[rVV10] PuGe (space group Pnma): density of states within about 0.2 eV of the Fermi level = 2.623 states/eV per atom, spin polarisation near the Fermi level = 86.39 %, largest spin moment on one atom = 5.034 μB
[PET-MAD-S 1.6 (machine-learned potential)] tetragonal NbSbO5 (space group P4/nmm, tetragonal): bulk modulus = 101 GPa